InOAt in Pmmn by r²SCAN with spin–orbit coupling -> valence spin splitting 0.00 meV, valence spin splitting coefficient α 0.00 eV Å, conduction spin splitting 0.00 meV, conduction spin splitting coefficient α 0.00 eV Å
Ca$_{2}$MgNi$_{4}$Sb$_{3}$ in P-4m2 by r2SCAN meta-GGA -> nearest neighbours (Ni–Sb) 2.46 Å, nearest neighbours (Mg–Ni) 2.55 Å, nearest neighbours (Ca–Sb) 3.24 Å
Cs$_{2}$GdI$_{6}$K in Fm-3m by r²SCAN+rVV10 -> field gradient Vzz (Cs) 0.00 ×10²¹ V/m², field gradient Vzz (K) 0.00 ×10²¹ V/m², field gradient Vzz (Gd) 0.00 ×10²¹ V/m², field gradient Vzz (I) 8.88 ×10²¹ V/m², field gradient's asymmetry (I) 0.00, quadrupole coupling size (I) 148 MHz
ORb$_{4}$Te in Cmcm by r²SCAN+rVV10 -> electron effective mass 0.32 electron masses
AuH$_{6}$RbSi in P1 by r2SCAN meta-GGA -> distance to the next valence band 0.17 eV
CaSc$_{4}$Zn$_{5}$ in P4/mmm by r2SCAN meta-GGA -> states at the Fermi level per eV per atom of its element (Ca 3d) 0.53, states at the Fermi level per eV per atom of its element (Sc 3d) 1.17, states at the Fermi level per eV per atom of its element (Zn 3d) 0.016
CaGeNi in I4$_{1}$md by r2SCAN meta-GGA -> field gradient Vzz (Ca) -0.63 ×10²¹ V/m², field gradient's asymmetry (Ca) 0.25, quadrupole coupling size (Ca) 0.623 MHz, highest NQR line (Ca) 0.133 MHz, field gradient Vzz (Ni) -3.02 ×10²¹ V/m², field gradient's asymmetry (Ni) 0.67
half-Heusler AsCoHf by r²SCAN shifted to the HSE06 gap -> direct absorption at 589 nm 0.00 per μm, efficiency of an ideal solar cell 0.5 μm thick by direct absorption 11.1 %
CaRuIr2Ga4 in R-3m by r2SCAN meta-GGA -> absorption of a small sphere in water (400 to 700 nm) 15 μm²/μm³, absorption of a small sphere in water (700 to 1350 nm) 4.7 μm²/μm³
Ge$_{2}$Ni$_{7}$Si in I4/mmm by r2SCAN meta-GGA -> permittivity at 633 nm (ε1) -9.8, permittivity at 633 nm (ε2) 18
Ca$_{2}$La$_{2}$Pd$_{3}$ in R-3m by r2SCAN meta-GGA -> colour CIELAB (L*) 76, colour CIELAB (a*) 1, colour CIELAB (b*) 10, colour CIELAB (C*) 10
cubic hafnia by r2SCAN meta-GGA -> elastic constant (C11) 599 GPa, elastic constant (C12) 107 GPa, elastic constant (C44) 74.3 GPa
SnSr$_{2}$ in Fm-3m by r²SCAN shifted to the HSE06 gap -> refractive index at long wavelengths 3.15, electronic permittivity 9.94, refractive index at 589 nm 3.74, onset of direct absorption at 1 per μm 0.92 eV, computed onset above band gap 0.01 eV, onset of direct absorption at 10 per μm 1.40 eV
AgAuSr in C2/m by r2SCAN meta-GGA -> shear modulus 20.2 GPa, Young's modulus 53.9 GPa, Poisson ratio 0.34, density 8.70 g/cm³, hydrostatic bulk modulus 53.7 GPa, universal anisotropy index 0.56
PtRhSb$_{4}$ in P2$_{1}$/c by r2SCAN meta-GGA -> electrons per atom (filled shells, Rh 4d) 8.5, band centre from the Fermi level (filled shells, Rh 4d) -2.39 eV, electrons per atom (filled shells, Pt 5d) 9.0, band centre from the Fermi level (filled shells, Pt 5d) -3.58 eV, electrons per atom (filled shells, Sb 5s) 1.7, band centre from the Fermi level (filled shells, Sb 5s) -9.09 eV
Au$_{4}$GaGe$_{3}$La$_{2}$ in P-4m2 by r2SCAN meta-GGA -> mean interband ε2 from 800 to 2500 nm 25